DFT results

Q: What does DFT-HSE06 give for C_i near the Al₂O₃/4H-SiC(0001) interface (1.7 Å into the 4H-SiC from interface 2, the C face, (000-1), of 4H-SiC against Al2O3, bonded to 2 C at charge +2, bonded to 2 C + 1 Si at charge -2) (remark: one site in one model; a metastable level; includes a wider rearrangement of the stack; the defect moves or rebonds away from this site; not converged with the cell's size; this method missed its lab check)?
A: The E_vert(+2 → +1) − E_V in 4H-SiC is 2.08 eV, the Franck-Condon shift in the final state of the +2 → +1 charge transition is 0.71 eV, the E_vert(+1 → +2) − E_V in 4H-SiC is 0.43 eV, the Franck-Condon shift in the final state of the +1 → +2 charge transition is 0.94 eV and the mass-weighted displacement ΔQ between charge states +2 and +1 is 1.6 amu^½ Å.

Q: What does DFT-HSE06 give for a vacancy on the C site near the SiO₂-on-4H-SiC(11-20) interface (2.3 Å past interface 1 into 4H-SiC, position bonded to 4 silicon atoms) (remark: one site in one model; the carrier is trapped on other atoms nearby; involves a charge that breaks a bond of the interface's own; this method missed its lab check; includes rebonding)?
A: The E_vert(+2 → +1) − E_V in 4H-SiC is 1.61 eV, the Franck-Condon shift in the final state of the +2 → +1 charge transition is 1.36 eV and the mass-weighted displacement ΔQ between charge states +2 and +1 is 10.8 amu^½ Å.